Calculated properties

1. PtSbAs in P21/c, (001) surface, 9.4 Å film: r²SCAN+SOC (remark: doubtful: it includes the strain energy of another functional's geometry) surface energy 0.85 J/m2
2. TaMo6 in R-3m: EAM (force field) volume 15.9 Å³/atom
3. Sc2MoO6 in P42/mnm, (001) surface, 18.5 Å film: HISS theoretical band gap 3.70 eV
4. Ti3InN2 in P63/mmc, neutral Ti interstitial (Ti_i), 48-atom supercell, elemental reference states: PET-OMat-S (machine-learned potential) formation energy 5.61 eV